Compound  Symmetry  Theory  Bulk modulus [GPa]  experiment
SrCd2Ga2  I4/mmm  r2SCAN meta-GGA  53  -
Rh2Pd2Pt  Cmcm  r2SCAN meta-GGA  233  -
Rb2GeS3  C2/m  r²SCAN+rVV10  20  -
Ba8CaMg2  Immm  r2SCAN meta-GGA  10  -
Y2ZnIn3  Pmm2  r2SCAN meta-GGA  68  -
MgTaNbO6  P2_12_12  r2SCAN meta-GGA  153  -
CoBr2·4H2O  P21/c  r²SCAN+U+rVV10  20  -
Ti8ON3  C2/m  r2SCAN meta-GGA  191  -
Co3ZnGa2  P4/mmm  r2SCAN meta-GGA  153  -
Y2SbTe  R-3m  r²SCAN+rVV10  66  -
Y4ZnSe3  I4/mmm  r2SCAN meta-GGA  74  -
Tl5Nb2S4Cl9  Immm  r²SCAN+rVV10  26  -
Y2O2Se  P6_3/mmc  r2SCAN meta-GGA  119  -
CrSnF4  C2/c  r²SCAN+U  32  -
CuSnVS4  Imma  r2SCAN meta-GGA  86  -
YRh2  Fd-3m  r2SCAN meta-GGA  167  -
DyH2  Fm-3m  r2SCAN meta-GGA  89  -
wurtzite AlAs  P6_3mc  r2SCAN meta-GGA  76  AlAs (F-43m): bulk modulus 75.3 GPa
PtCuGa4  P4/mmm  r2SCAN meta-GGA  108  -
Pd5SnSi  P4/mmm  r2SCAN meta-GGA  173  -
Mo4GaAlC2  P-6m2  r2SCAN meta-GGA  203  -
AuNbS2  P-6m2  r2SCAN meta-GGA  115  -
Zr4GaSnC2  P-6m2  r2SCAN meta-GGA  138  -
MgCdSi2As4  I-4  r2SCAN meta-GGA  67  -